Calculated properties

The (100) surface of PtNi3Al4 (Cmmm) (5.8 Å film) was studied in GGA-PBEsol, where its work function equals 4.16 eV. tetratantalum hafnium pentacarbide (R-3m, rhombohedral) was studied in r2SCAN meta-GGA, where its a-axis length equals 3.179 Å and its c-axis lattice parameter equals 38.89 Å. Within GGA-PBE, Al(Cu) (q = 0) in RhCuAl₄ (I422, tetragonal) (calculated in a cell of 24 atoms) is found to have a DOS within ~0.4 eV of EF of 0.421 states/eV per atom. the TiWO₅ (100) surface (Pmn2₁, orthorhombic) (film thickness 5.7 Å) was studied in r2SCAN meta-GGA (remark: doubtful: it includes the strain energy of another functional's geometry), where its surface energy γ equals 0.74 J m-2.